First-principles data

Formula, Space group, Method, Fermi-surface average of vF [10⁵ m/s], Largest on-site spin moment [Bohr magnetons]
Ni2AgCu, Fm-3m, GGA-PBE, 1.852, 0.198